Simulation summary

## lithium thiophosphate (I-42m, No. 121), (100) surface plane, 11.1 Å film
r²SCAN results
electron affinity χ: 3.33 eV

## 6H-ZnS (P63mc), (10-10) surface, 10.8 Å film
LDA results
electron affinity χ: 4.32 eV
lab value: ZnS (cubic, F-43m): electron affinity = 3.9 eV (298 K)

## AlBAs2 (R3m, No. 160), (11-20) surface plane, 16.7 Å film
LDA results
electron affinity χ: 4.65 eV

## ordered NbAs0.5P0.5 (Pc, No. 7), (010) surface plane, 14.3 Å film
PBEsol results
electron affinity χ: 4.06 eV

## Sn5ZnO6 (tin zinc oxide) (Pmm2, No. 25), sheet, 1 layer
r2SCAN+rVV10 results
remark: doubtful
electron affinity χ: 2.47 eV

## Hg2As3I (C2/c, No. 15), (001) surface plane, 4.2 Å film
PBEsol results
electron affinity χ: 3.89 eV

## chalcopyrite silver gallium sulfide, (110) surface plane, 6.0 Å film
PBE+D3(BJ) results
electron affinity χ: 3.85 eV

## chalcopyrite-type zinc tin phosphide, (110) surface plane, 4.0 Å film
PBE results
electron affinity χ: 4.10 eV
lab value: ZnSnP2 (chalcopyrite, I-42d): electron affinity = 4.25 eV